Simulation summary

Q: What does DD-r2SCAN give for the Fe_Ga-Zn_Ga complex in monoclinic Ga₂O₃ (lowest-energy configuration for each charge state) (remark: not checked against measurements)?
A: The trace of the relaxation volume tensor for q = -1, E_F at the VBM is 4.8 Å3 and the defect relaxation volume in charge state -1 at E_F = E_CBM is -2.4 Å3.

Task: estimate the DFT-HSE06 result for the Ge_Al-Zn_Al complex in α-Al₂O₃ (R3̄c, No. 167) (lowest-energy configuration for each charge state) (remark: not checked against measurements).
Answer: relaxation volume ΔV_rel of the 0 charge state 6.3 Å3, strain derivative of the formation energy in charge state 0 under tensile biaxial strain in the (001) plane -178 meV/% and slope of defect formation energy vs. axial tensile strain, uniaxial stress in the [100] direction, q = 0 -62 meV/%

Q: What does DFT-r2SCAN give for Cl at the C position complexed with vanadium at the Si position in 4H-SiC (P6₃mc, No. 186) (lowest-energy configuration for each charge state) (remark: the spin is unsure; not checked against measurements)?
A: The trace of the relaxation volume tensor for q = +1, E_F at the VBM is 15.1 Å3, the defect relaxation volume in charge state +1 at E_F = E_CBM is 15.5 Å3, the strain derivative of the defect formation energy, dE_f/dε, for biaxial tension in the (001) plane, q = +1, E_F at the VBM is -530 meV/%, the strain derivative of the defect formation energy for uniaxial stress along [100] (tensile strain positive), charge state +1, E_F at the VBM, minimum over defect orientations is -217 meV/% and the max. dE_f/dε over orientations (uniaxial stress ∥ [100], tensile ε > 0, q = +1, E_F = E_VBM) is -203 meV/%.

Task: estimate the DD-r2SCAN result for the Si_Hf-Sn_Hf complex in monoclinic HfO₂ (P2₁/c, No. 14) (lowest-energy configuration for each charge state) (remark: not checked against measurements).
Answer: trace of the relaxation volume tensor for q = +1, E_F at the VBM 2.7 Å3 and defect relaxation volume in charge state +1 at E_F = E_CBM 4.0 Å3

Q: What does DFT-HSE06 give for the point defect W_In in InP (lowest-energy configuration for each charge state)?
A: The relaxation volume ΔV_rel of the 0 charge state is -9.9 Å3, the strain derivative of the formation energy in charge state 0 under tensile biaxial strain in the (001) plane is 40 meV/% and the slope of defect formation energy vs. axial tensile strain, uniaxial stress in the [110] direction, q = 0 is 20 meV/%.

Q: What does DFT-HSE06 give for the Ge_Si-Liᵢ complex in low quartz (SiO₂) (lowest-energy configuration for each charge state) (remark: not checked against measurements)?
A: The trace of the relaxation volume tensor for q = -1, E_F at the VBM is 34.7 Å3, the defect relaxation volume in charge state -1 at E_F = E_CBM is 17.9 Å3, the strain derivative of the defect formation energy, dE_f/dε, for biaxial tension in the (001) plane, q = -1, E_F at the VBM is -153 meV/%, the strain derivative of the defect formation energy for uniaxial stress along [100] (tensile strain positive), charge state -1, E_F at the VBM, minimum over defect orientations is -105 meV/% and the max. dE_f/dε over orientations (uniaxial stress ∥ [100], tensile ε > 0, q = -1, E_F = E_VBM) is -23 meV/%.